## Ag3Al4AuSr2 in C222, #21, In-for-Al substitution (site 2 of 3), 1 of 12 replaced
HSE results
density of states within about 0.4 eV of the Fermi energy: 0.399 states/eV per atom

## AgCuSr6 in P-31c, #163, Pt-for-Ag substitution, 1 of 4 replaced
optB88-vdW results
density of states within about 0.4 eV of the Fermi energy: 0.814 states/eV per atom

## CaGe2PdRu in I-4m2, #119, In-for-Pd substitution, 1 of 5 replaced
rev-vdW-DF2 results
density of states within about 0.4 eV of the Fermi energy: 0.506 states/eV per atom

## Al7CaNi5 in Imm2, #44, neutral Ni vacancy defect (next to 6 Al and 4 Ni), supercell of 26 atoms
HSE03 results
density of states within about 0.4 eV of the Fermi energy: 0.370 states/eV per atom

## BiMg6Sn5 in C2/m, #12, Ge-for-Sn substitution (site 3 of 3), 1 of 10 replaced
r²SCAN results
density of states within about 0.4 eV of the Fermi energy: 0.379 states/eV per atom

## AlAs3In5Sb3 in Amm2, #38, S-for-As substitution (next to 6 In), 1 of 12 replaced
r²SCAN results
remark: doubtful: the cells may differ in a second way, such as a distortion that only some of them made, so their differences needn't come from the stated change
density of states within about 0.4 eV of the Fermi energy: 0.340 states/eV per atom

## BiHfTi in Pnma, #62
HSE results
density of states within about 0.4 eV of the Fermi energy: 0.510 states/eV per atom

## AlCu2Ti in P6_3/mmc, #194, Pt-for-Cu substitution, 1 of 16 replaced
MS-PBEl results
density of states within about 0.4 eV of the Fermi energy: 0.444 states/eV per atom

## HfN4NbTi2 in Cmmm, #65, Se-for-N substitution (next to 2 Hf, 2 Nb and 2 Ti), 1 of 16 replaced
r2SCAN+SOC results
density of states within about 0.4 eV of the Fermi energy: 0.355 states/eV per atom

## Pd3Au13 in Amm2, neutral Au vacancy (site 3 of 7), 32-atom cell
GGA-PBEsol results
density of states within about 0.4 eV of the Fermi energy: 0.340 states/eV per atom

## 1T-NbTe2 in P-3m1, #164, Bi-for-Te substitution, 25% Bi-doped
r2SCAN+D3(BJ) results
density of states within about 0.4 eV of the Fermi energy: 0.638 states/eV per atom

## AgGa12Y3 in P4/mmm, #123
GGA-PBEsol results
density of states within about 0.4 eV of the Fermi energy: 0.337 states/eV per atom

## Heusler Co2MnSi in Fm-3m, #225
GGA-PBEsol results
density of states within about 0.4 eV of the Fermi energy: 0.380 states/eV per atom
degree of spin polarisation around E_F: 62.38 %
largest local spin magnetic moment μ_spin: 2.912 μ_B
experiment: ordered moment = 3.6 μB (L21, for Mn)

## Al4PtRh3 in Im-3m, #229
SOGGA results
density of states within about 0.4 eV of the Fermi energy: 0.463 states/eV per atom
highest zone-center phonon frequency of the computed cell: 337.4 cm⁻¹

## Te6Zr5 in P-3m1, #164
optB86b-vdW results
density of states within about 0.4 eV of the Fermi energy: 0.619 states/eV per atom

## Ag8Ni in I4/mmm, #139, neutral H interstitial defect, supercell of 27 atoms
rMS-RPBEl results
density of states within about 0.4 eV of the Fermi energy: 0.346 states/eV per atom

## In3La3Pt2 in P-62m, #189, Gd-for-La substitution, 1 of 9 replaced
r²SCAN results
density of states within about 0.4 eV of the Fermi energy: 0.577 states/eV per atom
degree of spin polarisation around E_F: -0.72 %
total magnetic moment per cell: 7.219 μ_B
largest local spin magnetic moment μ_spin: 6.843 μ_B

## MoRuV6 in P4/mmm, #123, Ti-for-vanadium substitution (site 1 of 3), 1 of 24 replaced
BEEF-vdW results
density of states within about 0.4 eV of the Fermi energy: 1.123 states/eV per atom

## C2N3V2W3 in P3m1, #156
GAM results
density of states within about 0.4 eV of the Fermi energy: 0.270 states/eV per atom

## CuGe4Pt3Y2 in P-4m2, #115, neutral Cu-on-Y antisite defect, supercell of 30 atoms
optB88-vdW results
density of states within about 0.4 eV of the Fermi energy: 0.439 states/eV per atom

## MoN4Nb2Zr in P3m1, #156, neutral Zr vacancy defect, supercell of 32 atoms
GGA-PBEsol results
density of states within about 0.4 eV of the Fermi energy: 0.257 states/eV per atom

## Pb3Y in Pm-3m, #221
DFT-LDA results
density of states within about 0.4 eV of the Fermi energy: 0.525 states/eV per atom

## ordered Sr0.5Ca0.5F in R-3m, #166, O-for-F substitution, 6.25% O-doped
r²SCAN results
remark: doubtful: the average over energy may be far from the value at the Fermi level itself, and can even change the other way
density of states within about 0.4 eV of the Fermi energy: 0.269 states/eV per atom

## Al4As5Sc2Se in C2, #5
HSE results
density of states within about 0.4 eV of the Fermi energy: 0.129 states/eV per atom
Sc6As5Se–Al6As5Se mixing energy (C2/m endmembers as reference): 73.44 meV/atom

## CuCoCr4S8 in F-43m, neutral Cr vacancy, 28-atom cell
GGA-PBEsol results
remark: doubtful
density of states within about 0.4 eV of the Fermi energy: 0.538 states/eV per atom
degree of spin polarisation around E_F: 51.69 %
total magnetic moment per cell: 11.34 μ_B
largest local spin magnetic moment μ_spin: 2.412 μ_B

## HfIn2Pt4Sc in P-6m2, #187, neutral In-on-Pt antisite defect (next to 1 Hf, 3 In, 4 Pt and 3 Sc), supercell of 32 atoms
r2SCAN+SOC results
density of states within about 0.4 eV of the Fermi energy: 0.418 states/eV per atom

## Ga3Nb2Ti in P2/m, #10
HSE results
density of states within about 0.4 eV of the Fermi energy: 0.348 states/eV per atom

## As2BaCrNi in I-4m2, #119, neutral As vacancy defect, supercell of 25 atoms
GGA-PBEsol results
density of states within about 0.4 eV of the Fermi energy: 0.605 states/eV per atom
degree of spin polarisation around E_F: 27.43 %
total magnetic moment per cell: 11.41 μ_B
largest local spin magnetic moment μ_spin: 2.954 μ_B

## L12 NbRu3, Pb-for-Nb substitution, 1 of 8 replaced
GGA-PBEsol results
density of states within about 0.4 eV of the Fermi energy: 1.129 states/eV per atom

## InLa2Zn in P4/mmm, #123, neutral In vacancy defect, supercell of 32 atoms
r²SCAN results
density of states within about 0.4 eV of the Fermi energy: 0.865 states/eV per atom

## C3OSc8 in R-3m, #166, W-for-Sc substitution (next to 3 C), 1 of 16 replaced
GGA-PBEsol results
density of states within about 0.4 eV of the Fermi energy: 0.679 states/eV per atom

## Hf5S6Te4 in P3m1, P substituting for S (site 2 of 6), 1 in 18
r2SCAN+D3(BJ) results
remark: doubtful: the average over energy may be far from the value at the Fermi level itself, and can even change the other way
density of states within about 0.4 eV of the Fermi energy: 0.214 states/eV per atom